Relaxed structures from a DFT study of AlH3(N(CH3)3) adsorbed on Al-terminated Al3Ta(110) precovered with 17.9 Ta per nm²

They can include metastable forms and reference structures, such as a clean host or a free molecule. Learned potentials proposed many of the starting structures, and made any amorphous part.

A slab (Al67C3H12NTa43), relaxed in rev-vdW-DF2 with the first 48 atoms held:
126
Lattice="10.8783 0 0 -2.7196 12.8247 0 0 0 30" pbc="T T F"
Al 1.36 2.138 6
Al 4.079 2.138 6
Al 6.799 2.138 6
Al 9.518 2.138 6
Al -1.36 6.412 6
Al 1.36 6.412 6
Al 4.079 6.412 6
Al 6.799 6.412 6
Al -1.36 10.687 6
Al 1.36 10.687 6
Al 4.079 10.687 6
Al 6.799 10.687 6
Al 0 0 7.36
Ta 2.72 0 7.36
Al 5.439 0 7.36
Ta 8.159 0 7.36
Ta 0 4.275 7.36
Al 2.72 4.275 7.36
Ta 5.439 4.275 7.36
Al 8.159 4.275 7.36
Al 0 8.55 7.36
Ta 2.72 8.55 7.36
Al 5.439 8.55 7.36
Ta 8.159 8.55 7.36
Al 1.36 2.138 8.72
Al 4.079 2.138 8.72
Al 6.799 2.138 8.72
Al 9.518 2.138 8.72
Al -1.36 6.412 8.72
Al 1.36 6.412 8.72
Al 4.079 6.412 8.72
Al 6.799 6.412 8.72
Al -1.36 10.687 8.72
Al 1.36 10.687 8.72
Al 4.079 10.687 8.72
Al 6.799 10.687 8.72
Ta 0 0 10.079
Al 2.72 0 10.079
Ta 5.439 0 10.079
Al 8.159 0 10.079
Al 0 4.275 10.079
Ta 2.72 4.275 10.079
Al 5.439 4.275 10.079
Ta 8.159 4.275 10.079
Ta 0 8.55 10.079
Al 2.72 8.55 10.079
Ta 5.439 8.55 10.079
Al 8.159 8.55 10.079
Al -1.357 6.409 11.447
Al 1.359 6.416 11.436
Al 4.077 6.411 11.442
Al 6.797 6.406 11.45
Al -1.358 10.681 11.422
Al 1.36 10.69 11.44
Al 4.083 10.697 11.446
Al 6.801 10.691 11.429
Al 1.36 2.142 11.529
Al 4.069 2.131 11.458
Al 6.798 2.136 11.461
Al 9.533 2.147 11.468
Al 0.016 0.032 12.769
Al 5.433 0.013 12.804
Ta 8.175 0.004 12.809
Ta 0.008 4.312 12.813
Al 2.707 4.259 12.777
Ta 5.426 4.265 12.82
Al 8.169 4.265 12.797
Al 0.004 8.544 12.764
Al 5.437 8.547 12.774
Ta 8.152 8.538 12.77
Ta 2.728 8.566 12.782
Ta -0.004 12.788 12.78
Al -1.371 10.623 14.14
Al 6.776 10.642 14.147
Al 3.991 2.118 14.203
Al 6.799 2.127 14.235
Al 9.601 2.16 14.227
Al 6.779 6.414 14.22
Al 9.487 6.445 14.199
Al 1.367 6.465 14.18
Al 4.114 6.451 14.186
Al 1.404 10.649 14.172
Al 4.074 10.689 14.206
Al 1.365 2.136 15.14
Ta 5.48 0.022 15.547
Ta 8.093 4.265 15.547
Ta 2.743 4.43 15.466
Ta 0.015 8.573 15.484
Ta 5.431 8.577 15.49
Ta 8.148 12.651 15.454
Ta 8.127 8.567 15.646
Ta 0.024 12.595 15.593
Ta 5.427 4.21 15.714
Ta -0.028 4.483 15.685
Ta 2.753 8.525 15.68
Ta 5.433 12.737 15.67
Ta 3.708 2.154 16.939
Ta 9.927 2.024 16.969
Ta 4.093 6.422 17.039
Ta 6.855 10.723 17.048
Ta 6.911 2.158 17.095
Ta 6.822 6.443 17.065
Ta -1.388 6.574 17.117
Ta 1.334 6.601 17.13
Ta -1.345 10.519 17.133
Ta 1.377 10.604 17.072
Ta 4.037 10.737 17.066
Ta 1.421 0.729 17.728
Ta 1.351 3.47 17.746
H 8.497 1.892 18.228
Al 8.365 4.092 18.281
H 8.118 6.505 18.562
H 6.848 3.163 18.743
N 8.671 4.216 20.346
H -0.125 4.603 20.261
H -1.153 6.06 20.309
H 9.757 2.397 20.441
H 7.314 5.832 20.573
H 7.99 2.23 20.653
H 6.581 4.205 20.71
C -1.029 5.043 20.706
C 8.864 2.846 20.898
C 7.456 4.816 20.963
H -0.922 5.08 21.804
H 8.987 2.908 21.992
H 7.582 4.856 22.058

A slab (Al67C3H12NTa43), relaxed in rev-vdW-DF2 with the first 48 atoms held:
126
Lattice="10.8783 0 0 -2.7196 12.8247 0 0 0 30" pbc="T T F"
Al 1.36 2.138 6
Al 4.079 2.138 6
Al 6.799 2.138 6
Al 9.518 2.138 6
Al -1.36 6.412 6
Al 1.36 6.412 6
Al 4.079 6.412 6
Al 6.799 6.412 6
Al -1.36 10.687 6
Al 1.36 10.687 6
Al 4.079 10.687 6
Al 6.799 10.687 6
Al 0 0 7.36
Ta 2.72 0 7.36
Al 5.439 0 7.36
Ta 8.159 0 7.36
Ta 0 4.275 7.36
Al 2.72 4.275 7.36
Ta 5.439 4.275 7.36
Al 8.159 4.275 7.36
Al 0 8.55 7.36
Ta 2.72 8.55 7.36
Al 5.439 8.55 7.36
Ta 8.159 8.55 7.36
Al 1.36 2.138 8.72
Al 4.079 2.138 8.72
Al 6.799 2.138 8.72
Al 9.518 2.138 8.72
Al -1.36 6.412 8.72
Al 1.36 6.412 8.72
Al 4.079 6.412 8.72
Al 6.799 6.412 8.72
Al -1.36 10.687 8.72
Al 1.36 10.687 8.72
Al 4.079 10.687 8.72
Al 6.799 10.687 8.72
Ta 0 0 10.079
Al 2.72 0 10.079
Ta 5.439 0 10.079
Al 8.159 0 10.079
Al 0 4.275 10.079
Ta 2.72 4.275 10.079
Al 5.439 4.275 10.079
Ta 8.159 4.275 10.079
Ta 0 8.55 10.079
Al 2.72 8.55 10.079
Ta 5.439 8.55 10.079
Al 8.159 8.55 10.079
Al 6.799 2.137 11.448
Al -1.358 6.413 11.443
Al 1.36 6.423 11.432
Al 4.076 6.411 11.442
Al -1.359 10.676 11.431
Al 6.8 10.69 11.437
Al 1.358 2.138 11.527
Al 4.068 2.128 11.453
Al 9.53 2.146 11.455
Al 6.795 6.404 11.455
Al 1.358 10.685 11.451
Al 4.081 10.695 11.454
Al 0.01 0.016 12.774
Al 5.432 0.006 12.796
Ta 8.175 0.011 12.811
Ta 0.008 4.316 12.779
Al 2.707 4.253 12.771
Ta 5.422 4.263 12.812
Al 8.165 4.269 12.795
Al 5.437 8.549 12.778
Ta 8.144 8.537 12.771
Al -0.002 8.55 12.794
Ta 2.73 8.566 12.782
Ta -0.012 12.782 12.789
Al 3.993 2.11 14.182
Al 6.817 2.138 14.187
Al 9.625 2.159 14.188
Al 6.795 6.397 14.239
Al 1.394 6.484 14.176
Al 4.126 6.461 14.188
Al 9.483 6.456 14.181
Al -1.37 10.611 14.168
Al 1.404 10.636 14.207
Al 4.091 10.703 14.236
Al 6.767 10.653 14.172
Al 1.37 2.138 15.141
Ta 5.505 0.059 15.516
Ta 8.123 4.229 15.515
Ta 2.792 4.413 15.46
Ta 5.45 8.564 15.482
Ta 8.129 12.672 15.466
Ta -0.002 4.491 15.589
Ta 0.015 8.533 15.596
Ta 0.025 12.611 15.602
Ta 8.172 0.083 15.708
Ta 5.467 4.154 15.709
Ta 2.77 8.549 15.697
Ta 8.12 8.591 15.669
Ta 3.725 2.143 16.939
Ta 9.921 2.131 16.935
Ta 6.827 2.131 17.038
Ta 6.782 6.379 17.047
Ta 6.806 10.694 17.047
Ta 4.055 10.803 17.046
Ta 4.102 6.357 17.055
Ta 9.419 6.476 17.073
Ta 1.367 10.668 17.114
Ta 1.445 6.546 17.194
Ta -1.33 10.598 17.17
Ta 1.387 0.801 17.715
Ta 1.397 3.538 17.697
Al -0.121 8.325 18.58
H 0.03 10.487 18.615
H -1.395 7.086 18.887
H 1.326 7.343 18.932
H -1.482 10.313 20.486
N -0.182 8.641 20.644
H 0.946 10.439 20.608
H 8.58 8.734 20.672
H 1.91 8.942 20.789
H -1 6.723 21.032
C -1.444 9.341 20.999
H 0.784 6.805 21.075
C 0.982 9.451 21.085
C -0.141 7.33 21.345
H -1.494 9.497 22.09
H 0.959 9.571 22.182
H -0.175 7.493 22.435

A slab (Al67C3H12NTa43), relaxed in rev-vdW-DF2 with the first 48 atoms held:
126
Lattice="10.8783 0 0 -2.7196 12.8247 0 0 0 30" pbc="T T F"
Al 1.36 2.138 6
Al 4.079 2.138 6
Al 6.799 2.138 6
Al 9.518 2.138 6
Al -1.36 6.412 6
Al 1.36 6.412 6
Al 4.079 6.412 6
Al 6.799 6.412 6
Al -1.36 10.687 6
Al 1.36 10.687 6
Al 4.079 10.687 6
Al 6.799 10.687 6
Al 0 0 7.36
Ta 2.72 0 7.36
Al 5.439 0 7.36
Ta 8.159 0 7.36
Ta 0 4.275 7.36
Al 2.72 4.275 7.36
Ta 5.439 4.275 7.36
Al 8.159 4.275 7.36
Al 0 8.55 7.36
Ta 2.72 8.55 7.36
Al 5.439 8.55 7.36
Ta 8.159 8.55 7.36
Al 1.36 2.138 8.72
Al 4.079 2.138 8.72
Al 6.799 2.138 8.72
Al 9.518 2.138 8.72
Al -1.36 6.412 8.72
Al 1.36 6.412 8.72
Al 4.079 6.412 8.72
Al 6.799 6.412 8.72
Al -1.36 10.687 8.72
Al 1.36 10.687 8.72
Al 4.079 10.687 8.72
Al 6.799 10.687 8.72
Ta 0 0 10.079
Al 2.72 0 10.079
Ta 5.439 0 10.079
Al 8.159 0 10.079
Al 0 4.275 10.079
Ta 2.72 4.275 10.079
Al 5.439 4.275 10.079
Ta 8.159 4.275 10.079
Ta 0 8.55 10.079
Al 2.72 8.55 10.079
Ta 5.439 8.55 10.079
Al 8.159 8.55 10.079
Al -1.36 6.414 11.446
Al 1.358 6.424 11.426
Al 4.076 6.415 11.438
Al -1.362 10.678 11.434
Al 1.358 10.69 11.443
Al 6.801 10.688 11.443
Al 1.359 2.133 11.525
Al 4.07 2.125 11.452
Al 6.8 2.136 11.455
Al 9.53 2.145 11.459
Al 6.798 6.408 11.457
Al 4.083 10.696 11.453
Al 0.011 0.019 12.778
Al 5.434 0.003 12.8
Ta 8.176 0.008 12.82
Ta 0.012 4.311 12.772
Al 2.709 4.255 12.756
Ta 5.423 4.264 12.801
Al 8.169 4.27 12.801
Ta 8.149 8.533 12.799
Al -0.001 8.555 12.773
Ta 2.726 8.571 12.777
Al 5.437 8.551 12.788
Ta -0.01 12.783 12.791
Al 3.985 2.097 14.187
Al 6.806 2.123 14.209
Al 9.603 2.152 14.2
Al 6.787 6.408 14.235
Al 1.39 6.487 14.159
Al 4.118 6.464 14.178
Al 9.483 6.459 14.194
Al -1.383 10.616 14.174
Al 6.769 10.638 14.185
Al 1.399 10.657 14.182
Al 4.081 10.701 14.227
Al 1.361 2.122 15.136
Ta 2.767 4.41 15.422
Ta 5.479 0.024 15.528
Ta 0.014 8.558 15.502
Ta 5.44 8.56 15.515
Ta 8.119 12.672 15.472
Ta 8.118 4.239 15.581
Ta 0.017 4.488 15.572
Ta 0.004 12.601 15.618
Ta 8.141 0.004 15.715
Ta 5.431 4.166 15.666
Ta 2.757 8.561 15.686
Ta 8.135 8.557 15.724
Ta 3.697 2.165 16.939
Ta 9.871 2.153 16.952
Ta 4.05 6.376 17.029
Ta 6.888 2.243 17.092
Ta 6.754 6.295 17.095
Ta 9.509 6.367 17.119
Ta 1.364 6.557 17.096
Ta 1.359 10.604 17.077
Ta 6.82 10.725 17.07
Ta 4.034 10.767 17.072
Ta -1.377 10.553 17.158
Ta 1.349 0.774 17.723
Ta 1.357 3.517 17.696
Al 8.056 4.285 18.594
H 6.808 2.981 18.837
H 6.775 5.558 18.873
H 9.286 5.645 18.857
H -0.547 3.119 20.35
H 8.21 1.952 20.65
H -0.478 4.895 20.561
N 8.456 4.055 20.669
C 9.92 3.973 20.911
H 8.36 6.148 20.976
H 6.741 2.87 21.071
C 7.828 2.821 21.204
H 6.828 5.277 21.265
C 7.917 5.235 21.393
H -0.765 3.837 21.989
H 8.071 2.717 22.275
H 8.162 5.159 22.466

A slab (Al67C3H12NTa43), relaxed in rev-vdW-DF2 with the first 48 atoms held:
126
Lattice="10.8783 0 0 -2.7196 12.8247 0 0 0 30" pbc="T T F"
Al 1.36 2.138 6
Al 4.079 2.138 6
Al 6.799 2.138 6
Al 9.518 2.138 6
Al -1.36 6.412 6
Al 1.36 6.412 6
Al 4.079 6.412 6
Al 6.799 6.412 6
Al -1.36 10.687 6
Al 1.36 10.687 6
Al 4.079 10.687 6
Al 6.799 10.687 6
Al 0 0 7.36
Ta 2.72 0 7.36
Al 5.439 0 7.36
Ta 8.159 0 7.36
Ta 0 4.275 7.36
Al 2.72 4.275 7.36
Ta 5.439 4.275 7.36
Al 8.159 4.275 7.36
Al 0 8.55 7.36
Ta 2.72 8.55 7.36
Al 5.439 8.55 7.36
Ta 8.159 8.55 7.36
Al 1.36 2.138 8.72
Al 4.079 2.138 8.72
Al 6.799 2.138 8.72
Al 9.518 2.138 8.72
Al -1.36 6.412 8.72
Al 1.36 6.412 8.72
Al 4.079 6.412 8.72
Al 6.799 6.412 8.72
Al -1.36 10.687 8.72
Al 1.36 10.687 8.72
Al 4.079 10.687 8.72
Al 6.799 10.687 8.72
Ta 0 0 10.079
Al 2.72 0 10.079
Ta 5.439 0 10.079
Al 8.159 0 10.079
Al 0 4.275 10.079
Ta 2.72 4.275 10.079
Al 5.439 4.275 10.079
Ta 8.159 4.275 10.079
Ta 0 8.55 10.079
Al 2.72 8.55 10.079
Ta 5.439 8.55 10.079
Al 8.159 8.55 10.079
Al -1.359 6.412 11.447
Al 1.36 6.421 11.426
Al 4.08 6.41 11.438
Al -1.361 10.676 11.432
Al 1.357 10.69 11.443
Al 6.802 10.687 11.447
Al 1.362 2.139 11.522
Al 4.068 2.13 11.457
Al 6.8 2.136 11.451
Al 9.529 2.146 11.451
Al 6.797 6.406 11.459
Al 4.084 10.698 11.454
Al 0.011 0.025 12.762
Al 5.432 0.009 12.81
Ta 8.178 0.012 12.818
Ta 0.014 4.313 12.779
Al 2.711 4.258 12.782
Ta 5.424 4.266 12.811
Al 8.167 4.264 12.797
Ta 8.152 8.53 12.787
Al 0.004 8.551 12.773
Ta 2.73 8.568 12.764
Al 5.441 8.551 12.784
Ta -0.013 12.787 12.782
Al 3.983 2.121 14.191
Al 6.792 2.133 14.195
Al 9.613 2.16 14.183
Al 6.789 6.392 14.246
Al 9.47 6.441 14.192
Al 1.38 6.48 14.155
Al 4.112 6.452 14.181
Al -1.393 10.622 14.172
Al 1.39 10.642 14.184
Al 6.753 10.646 14.199
Al 4.082 10.706 14.226
Al 1.366 2.142 15.142
Ta 8.107 12.698 15.435
Ta 5.471 0.07 15.545
Ta 8.113 4.211 15.518
Ta 2.754 4.439 15.484
Ta -0.035 8.531 15.506
Ta 5.434 8.537 15.505
Ta -0.021 4.484 15.592
Ta 0 12.609 15.598
Ta 8.137 0.102 15.729
Ta 5.45 4.192 15.71
Ta 2.744 8.521 15.677
Ta 8.124 8.55 15.681
Ta 9.889 2.114 16.939
Ta 3.696 2.151 16.942
Ta 6.825 6.271 17.047
Ta 6.775 2.137 17.058
Ta -1.354 6.43 17.086
Ta 4.082 6.454 17.081
Ta -1.362 10.565 17.131
Ta 1.376 10.56 17.102
Ta 4.14 10.629 17.07
Ta 6.855 10.778 17.063
Ta 1.363 6.523 17.175
Ta 1.356 0.763 17.708
Ta 1.335 3.497 17.72
H -0.046 6.59 18.554
Al 2.782 8.652 18.595
H 4.09 9.918 18.849
H 1.429 9.868 18.892
H 4.116 6.811 20.567
H 1.695 6.738 20.652
H 4.971 8.375 20.72
N 2.858 8.505 20.696
H 0.764 8.244 20.867
H 3.703 10.422 21.002
C 1.685 7.718 21.149
C 4.105 7.792 21.062
H 1.92 10.365 21.064
C 2.84 9.838 21.346
H 1.721 7.587 22.244
H 4.158 7.657 22.156
H 2.882 9.721 22.443
